Compound  Symmetry  Method  Density of states within about 0.4 eV of the Fermi level [states/eV per atom]
Mg3Y3IrAgCu  P3  DFT (PBEsol)  0.757